r2SCAN+U run on VO2 (P1, No. 1) finished: formation energy relative to the convex hull = 33 meV/atom, mass density = 4.52 g/cc; vs expt.: VO2 (P21/c): density 4.65 g/cm³
DFT-r2SCAN run on YbPt2Si (Pnma, No. 62) finished: lightness (L*) = 76, a* coordinate in CIELAB color space = -1, b* value = 3, C* (CIELAB color) = 3
DFT-r2SCAN run on V2WRu9 (R3m, No. 160) finished: single-crystal elastic constant C11 = 501 GPa, single-crystal elastic constant C12 = 226 GPa, single-crystal elastic constant C13 = 184 GPa, single-crystal elastic constant C33 = 525 GPa, single-crystal elastic constant C44 = 127 GPa, single-crystal elastic constant C14 = -16.2 GPa
r2SCAN+rVV10 run on AgSn5Te6 (C2/m, No. 12) finished: mean Bader charge on silver atoms = 0.23 e, mean Bader charge on tin atoms = 0.69 e, mean Bader charge on tellurium atoms = -0.61 e